First-principles data

crystal, space group, case, method, adsorption energy of O by RPBE [eV]
ordered Ba0.5Sr0.5Pb3, P3m1, (0001) surface, RPBE, 0.32